Simulation summary

Q: What does DFT (r2SCAN) give for Zn2MoO4(SeO3) in P21?
A: The RMS atomic displacement (Se, a axis, 298 K) is 0.097 Å, the rms vibrational amplitude of Se in the b direction at 298 K is 0.097 Å, the rms displacement of Se along c at 298 K is 0.097 Å, the RMS atomic displacement (O, a axis, 298 K) is 0.127 Å, the rms vibrational amplitude of O in the b direction at 298 K is 0.133 Å and the rms displacement of O along c at 298 K is 0.132 Å.

Task: estimate the r²SCAN+rVV10 result for La2AgGaSe5 in Cmc21.
Answer: RMS atomic displacement (Ag, a axis, 298 K) 0.145 Å, rms vibrational amplitude of Ag in the b direction at 298 K 0.153 Å, rms displacement of Ag along c at 298 K 0.187 Å, RMS atomic displacement (La, a axis, 298 K) 0.081 Å, rms vibrational amplitude of La in the b direction at 298 K 0.115 Å and rms displacement of La along c at 298 K 0.099 Å

Q: What does DFT (r2SCAN) give for SmEr3S6 in P21/m?
A: The RMS atomic displacement (Sm, a axis, 298 K) is 0.082 Å, the rms vibrational amplitude of Sm in the b direction at 298 K is 0.077 Å, the rms displacement of Sm along c at 298 K is 0.085 Å, the RMS atomic displacement (Er, a axis, 298 K) is 0.088 Å, the rms vibrational amplitude of Er in the b direction at 298 K is 0.081 Å and the rms displacement of Er along c at 298 K is 0.083 Å.

Task: estimate the DFT (r2SCAN) result for Ca2TiSn2O8 in C2/m.
Answer: RMS atomic displacement (Ca, a axis, 298 K) 0.075 Å, rms vibrational amplitude of Ca in the b direction at 298 K 0.077 Å, rms displacement of Ca along c at 298 K 0.089 Å, RMS atomic displacement (Ti, a axis, 298 K) 0.081 Å, rms vibrational amplitude of Ti in the b direction at 298 K 0.078 Å and rms displacement of Ti along c at 298 K 0.067 Å

Task: estimate the DFT (r2SCAN) result for YMgInS4 in Imma.
Answer: RMS atomic displacement (In, a axis, 298 K) 0.095 Å, rms vibrational amplitude of In in the b direction at 298 K 0.099 Å, rms displacement of In along c at 298 K 0.098 Å, RMS atomic displacement (S, a axis, 298 K) 0.097 Å, rms vibrational amplitude of S in the b direction at 298 K 0.103 Å and rms displacement of S along c at 298 K 0.101 Å

Q: What does DFT (r2SCAN) give for SrAl2(P2O7)2 in P-1?
A: The RMS atomic displacement (Sr, a axis, 298 K) is 0.162 Å, the rms vibrational amplitude of Sr in the b direction at 298 K is 0.084 Å, the rms displacement of Sr along c at 298 K is 0.105 Å, the RMS atomic displacement (Al, a axis, 298 K) is 0.064 Å, the rms vibrational amplitude of Al in the b direction at 298 K is 0.067 Å and the rms displacement of Al along c at 298 K is 0.067 Å.

Q: What does r²SCAN+U give for Ca2MnTaO6 in P21/m?
A: The RMS atomic displacement (Ta, a axis, 298 K) is 0.057 Å, the rms vibrational amplitude of Ta in the b direction at 298 K is 0.053 Å, the rms displacement of Ta along c at 298 K is 0.056 Å, the RMS atomic displacement (O, a axis, 298 K) is 0.080 Å, the rms vibrational amplitude of O in the b direction at 298 K is 0.081 Å and the rms displacement of O along c at 298 K is 0.082 Å.

Task: estimate the r²SCAN+U result for SrV3O7 in Pnma.
Answer: RMS atomic displacement (Sr, a axis, 298 K) 0.101 Å, rms vibrational amplitude of Sr in the b direction at 298 K 0.089 Å, rms displacement of Sr along c at 298 K 0.111 Å, RMS atomic displacement (V, a axis, 298 K) 0.105 Å, rms vibrational amplitude of V in the b direction at 298 K 0.067 Å and rms displacement of V along c at 298 K 0.072 Å

Q: What does DFT (r2SCAN) give for Re3P4 in C2/m?
A: The RMS atomic displacement (Re, a axis, 298 K) is 0.046 Å, the rms vibrational amplitude of Re in the b direction at 298 K is 0.050 Å, the rms displacement of Re along c at 298 K is 0.046 Å, the RMS atomic displacement (P, a axis, 298 K) is 0.061 Å, the rms vibrational amplitude of P in the b direction at 298 K is 0.060 Å and the rms displacement of P along c at 298 K is 0.058 Å.

Q: What does DFT (r2SCAN) give for ZnCN2 in R-3m?
A: The rms displacement of Zn along c at 298 K is 0.085 Å, the rms thermal displacement of Zn atoms normal to the c axis at 298 K is 0.094 Å, the rms displacement of C along c at 298 K is 0.069 Å, the rms thermal displacement of C atoms normal to the c axis at 298 K is 0.091 Å, the rms displacement of N along c at 298 K is 0.072 Å and the rms thermal displacement of N atoms normal to the c axis at 298 K is 0.107 Å.

Q: What does DFT (r2SCAN) give for Mg2HgS3 in Fdd2?
A: The RMS atomic displacement (S, a axis, 298 K) is 0.121 Å, the rms vibrational amplitude of S in the b direction at 298 K is 0.114 Å and the rms displacement of S along c at 298 K is 0.117 Å.

Task: estimate the r²SCAN+rVV10 result for NiGeSe3 in C2/m.
Answer: RMS atomic displacement (Se, a axis, 298 K) 0.150 Å, rms vibrational amplitude of Se in the b direction at 298 K 0.093 Å and rms displacement of Se along c at 298 K 0.124 Å

Task: estimate the DFT (r2SCAN) result for LuInO3 in P63cm.
Answer: rms displacement of Lu along c at 298 K 0.065 Å, rms thermal displacement of Lu atoms normal to the c axis at 298 K 0.064 Å, rms displacement of In along c at 298 K 0.059 Å, rms thermal displacement of In atoms normal to the c axis at 298 K 0.068 Å, rms displacement of O along c at 298 K 0.074 Å and rms thermal displacement of O atoms normal to the c axis at 298 K 0.078 Å

Task: estimate the DFT (r2SCAN) result for RuSbAs in Pmn21.
Answer: RMS atomic displacement (Ru, a axis, 298 K) 0.055 Å, rms vibrational amplitude of Ru in the b direction at 298 K 0.055 Å, rms displacement of Ru along c at 298 K 0.054 Å, RMS atomic displacement (Sb, a axis, 298 K) 0.064 Å, rms vibrational amplitude of Sb in the b direction at 298 K 0.060 Å and rms displacement of Sb along c at 298 K 0.062 Å

Q: What does r²SCAN+U give for UVO5 in Pbcm?
A: The RMS atomic displacement (U, a axis, 298 K) is 0.054 Å, the rms vibrational amplitude of U in the b direction at 298 K is 0.059 Å, the rms displacement of U along c at 298 K is 0.061 Å, the RMS atomic displacement (V, a axis, 298 K) is 0.083 Å, the rms vibrational amplitude of V in the b direction at 298 K is 0.060 Å and the rms displacement of V along c at 298 K is 0.077 Å.

Q: What does r²SCAN+U give for Na2CrCl4 in P21/c?
A: The RMS atomic displacement (Na, a axis, 298 K) is 0.153 Å, the rms vibrational amplitude of Na in the b direction at 298 K is 0.206 Å, the rms displacement of Na along c at 298 K is 0.156 Å, the RMS atomic displacement (Cr, a axis, 298 K) is 0.135 Å, the rms vibrational amplitude of Cr in the b direction at 298 K is 0.118 Å and the rms displacement of Cr along c at 298 K is 0.135 Å.

Q: What does DFT (r2SCAN) give for BaNd2In2O7 in P42/mnm?
A: The rms displacement of Ba along c at 298 K is 0.087 Å, the rms thermal displacement of Ba atoms normal to the c axis at 298 K is 0.097 Å, the rms displacement of Nd along c at 298 K is 0.065 Å, the rms thermal displacement of Nd atoms normal to the c axis at 298 K is 0.070 Å, the rms displacement of In along c at 298 K is 0.071 Å and the rms thermal displacement of In atoms normal to the c axis at 298 K is 0.059 Å.

Task: estimate the DFT (r2SCAN) result for CdZnGe2As4 in I-4.
Answer: rms displacement of Cd along c at 298 K 0.122 Å, rms thermal displacement of Cd atoms normal to the c axis at 298 K 0.116 Å, rms displacement of Zn along c at 298 K 0.115 Å, rms thermal displacement of Zn atoms normal to the c axis at 298 K 0.114 Å, rms displacement of Ge along c at 298 K 0.089 Å and rms thermal displacement of Ge atoms normal to the c axis at 298 K 0.093 Å

Q: What does DFT (r2SCAN) give for Zr3Cu4Si6 in I4/mmm?
A: The rms displacement of Zr along c at 298 K is 0.061 Å, the rms thermal displacement of Zr atoms normal to the c axis at 298 K is 0.059 Å, the rms displacement of Cu along c at 298 K is 0.078 Å, the rms thermal displacement of Cu atoms normal to the c axis at 298 K is 0.073 Å, the rms displacement of Si along c at 298 K is 0.075 Å and the rms thermal displacement of Si atoms normal to the c axis at 298 K is 0.070 Å.

Q: What does r²SCAN+U give for NiPtHfO6 in P42nm?
A: The rms displacement of Ni along c at 298 K is 0.060 Å, the rms thermal displacement of Ni atoms normal to the c axis at 298 K is 0.066 Å, the rms displacement of Pt along c at 298 K is 0.052 Å, the rms thermal displacement of Pt atoms normal to the c axis at 298 K is 0.056 Å, the rms displacement of Hf along c at 298 K is 0.068 Å and the rms thermal displacement of Hf atoms normal to the c axis at 298 K is 0.072 Å.

Q: What does DFT (r2SCAN) give for Zn2GeAs4 in Pnma?
A: The RMS atomic displacement (Zn, a axis, 298 K) is 0.112 Å, the rms vibrational amplitude of Zn in the b direction at 298 K is 0.122 Å, the rms displacement of Zn along c at 298 K is 0.104 Å, the RMS atomic displacement (Ge, a axis, 298 K) is 0.096 Å, the rms vibrational amplitude of Ge in the b direction at 298 K is 0.086 Å and the rms displacement of Ge along c at 298 K is 0.091 Å.

Task: estimate the DFT (r2SCAN) result for Ba4Ga2O7 in P21/c.
Answer: RMS atomic displacement (Ba, a axis, 298 K) 0.120 Å, rms vibrational amplitude of Ba in the b direction at 298 K 0.104 Å, rms displacement of Ba along c at 298 K 0.118 Å, RMS atomic displacement (Ga, a axis, 298 K) 0.082 Å, rms vibrational amplitude of Ga in the b direction at 298 K 0.078 Å and rms displacement of Ga along c at 298 K 0.088 Å

Task: estimate the DFT (r2SCAN) result for SrGa2S4 in Cccm.
Answer: RMS atomic displacement (S, a axis, 298 K) 0.096 Å, rms vibrational amplitude of S in the b direction at 298 K 0.107 Å and rms displacement of S along c at 298 K 0.105 Å

Task: estimate the r²SCAN+rVV10 result for InAlSb2 in P-4m2.
Answer: rms displacement of In along c at 298 K 0.117 Å, rms thermal displacement of In atoms normal to the c axis at 298 K 0.119 Å, rms displacement of Al along c at 298 K 0.113 Å, rms thermal displacement of Al atoms normal to the c axis at 298 K 0.112 Å, rms displacement of Sb along c at 298 K 0.107 Å and rms thermal displacement of Sb atoms normal to the c axis at 298 K 0.107 Å

Task: estimate the r²SCAN+U result for MnTaMoO6 in P42nm.
Answer: rms displacement of O along c at 298 K 0.074 Å and rms thermal displacement of O atoms normal to the c axis at 298 K 0.079 Å

Q: What does DFT (r2SCAN) give for La2Co2AlC in Immm?
A: The RMS atomic displacement (La, a axis, 298 K) is 0.092 Å, the rms vibrational amplitude of La in the b direction at 298 K is 0.100 Å, the rms displacement of La along c at 298 K is 0.095 Å, the RMS atomic displacement (Co, a axis, 298 K) is 0.084 Å, the rms vibrational amplitude of Co in the b direction at 298 K is 0.081 Å and the rms displacement of Co along c at 298 K is 0.113 Å.

Task: estimate the r²SCAN+U result for inverse weberite MnVF5·2H2O.
Answer: RMS atomic displacement (Mn, a axis, 298 K) 0.090 Å, rms vibrational amplitude of Mn in the b direction at 298 K 0.102 Å, rms displacement of Mn along c at 298 K 0.111 Å, RMS atomic displacement (V, a axis, 298 K) 0.071 Å, rms vibrational amplitude of V in the b direction at 298 K 0.081 Å and rms displacement of V along c at 298 K 0.096 Å

Task: estimate the DFT (r2SCAN) result for Ba2HfO2S2 in I4/mmm.
Answer: rms displacement of Ba along c at 298 K 0.100 Å, rms thermal displacement of Ba atoms normal to the c axis at 298 K 0.080 Å, rms displacement of Hf along c at 298 K 0.071 Å, rms thermal displacement of Hf atoms normal to the c axis at 298 K 0.076 Å, rms displacement of O along c at 298 K 0.098 Å and rms thermal displacement of O atoms normal to the c axis at 298 K 0.088 Å

Q: What does DFT (r2SCAN) give for KScHBP2O9 in P-1?
A: The RMS atomic displacement (K, a axis, 298 K) is 0.115 Å, the rms vibrational amplitude of K in the b direction at 298 K is 0.139 Å, the rms displacement of K along c at 298 K is 0.140 Å, the RMS atomic displacement (Sc, a axis, 298 K) is 0.074 Å, the rms vibrational amplitude of Sc in the b direction at 298 K is 0.080 Å and the rms displacement of Sc along c at 298 K is 0.080 Å.

Task: estimate the r²SCAN+U result for Rb2MnO3 in Cmcm.
Answer: RMS atomic displacement (Rb, a axis, 298 K) 0.124 Å, rms vibrational amplitude of Rb in the b direction at 298 K 0.119 Å, rms displacement of Rb along c at 298 K 0.133 Å, RMS atomic displacement (Mn, a axis, 298 K) 0.086 Å, rms vibrational amplitude of Mn in the b direction at 298 K 0.082 Å and rms displacement of Mn along c at 298 K 0.070 Å

Task: estimate the DFT (r2SCAN) result for stannite-type Ag2ZnSnS4.
Answer: rms displacement of Ag along c at 298 K 0.148 Å, rms thermal displacement of Ag atoms normal to the c axis at 298 K 0.203 Å, rms displacement of Zn along c at 298 K 0.132 Å, rms thermal displacement of Zn atoms normal to the c axis at 298 K 0.121 Å, rms displacement of Sn along c at 298 K 0.108 Å and rms thermal displacement of Sn atoms normal to the c axis at 298 K 0.104 Å

Q: What does DFT (r2SCAN) give for AuCrSnSe3 in Cmcm?
A: The RMS atomic displacement (Au, a axis, 298 K) is 0.154 Å, the rms vibrational amplitude of Au in the b direction at 298 K is 0.127 Å, the rms displacement of Au along c at 298 K is 0.092 Å, the RMS atomic displacement (Cr, a axis, 298 K) is 0.091 Å, the rms vibrational amplitude of Cr in the b direction at 298 K is 0.111 Å and the rms displacement of Cr along c at 298 K is 0.093 Å.